BaCa2(AsO4)2 (R-3), gap: HSE06, wavelength: 589, thickness: 500 | r²SCAN with independent particles and HSE06's gap, at 589 nm | sub-direct-gap refractive index n(589 nm): 1.80 | birefringence Δn at 589 nm for a photon energy below the direct gap: 0.004
Cu2CdSnTe2S2 (C2), carriers: holes, per-atom: 0.05 | r2SCAN meta-GGA | r2SCAN superconducting transition temperature at a doping of 0.05 holes per atom: 0.0 K | Tc (anisotropic, r2SCAN, 0.05 holes/atom): 0.0 K | λ (r2SCAN, 0.05 holes/atom): 0.194 | logarithmic average phonon frequency ω_log at 0.05 holes per atom in r2SCAN: 10.5 meV
Al4GeSb2Te (I-42m) | Boltzmann equation in r²SCAN+rVV10 | wave-like tunneling fraction of the lattice thermal conductivity at room temperature from the Boltzmann transport equation with r2SCAN: 0.32 % | ratio of largest to smallest principal lattice thermal conductivity at room temperature from the phonon Boltzmann equation at the r²SCAN level: 1.07 | 300 K lattice thermal conductivity (LTC) in the lowest-κ direction from r2SCAN Boltzmann transport calculations: 27.05 W/(m K) | mean relative phonon linewidth at room temperature (BTE, r2SCAN): 0.49 % | directionally averaged lattice thermal conductivity κL at room temperature from the r2SCAN phonon BTE: 28.22 W/(m K)
As2Se3 (Pnma) | r²SCAN's bands fitted to HSE06's (with spin-orbit coupling) | HSE06 band gap of the underlying bands, including spin–orbit coupling: 1.16 eV
BeZnSn2As4 (I-42m) | HSE06 hybrid DFT | calculated smallest direct gap: 0.98 eV
TlNbTeO6 (Ima2) | HSE06 hybrid DFT | calculated smallest direct gap: 4.45 eV | calculated Eg (with SOC): 4.17 eV
MgCd2Te3 (Imm2), (0 1 0) slab | r²SCAN+rVV10 | surface energy σ: 0.37 J m-2
Cd4Ta2O9 (P-3c1) | r2SCAN meta-GGA | lattice contribution to the thermal conductivity at room temperature, maximized over direction (Boltzmann equation, r2SCAN functional): 3.65 W/(m K)